DFT results

* V_O + 2 F near the a-Al₂O₃/a-InGaZnO₄ interface, depth in a-InGaZnO₄ = 1.5 Å, relative to interface 1: HSE06 (remark: one site in one model; a nearby site is lower; a lower state of another sort isn't counted; a lower structure may be missing; not checked against measurements) binding energy (positive if bound) relative to 2 free F atoms (Fermi level at the VBM of amorphous InGaZnO4) 4.14 eV, binding energy (positive if bound) relative to 2 free F atoms (Fermi level at mid-gap of amorphous InGaZnO4) 6.77 eV, binding energy (positive if bound) relative to 2 free F atoms (Fermi level at the CBM of amorphous InGaZnO4) 9.39 eV